WSI (space group F-43m)
functional: r²SCAN+rVV10
net spin moment: 0.00 μB/atom

tetragonal CuVO3 (space group #139)
functional: r²SCAN+U
net spin moment: 0.00 μB/atom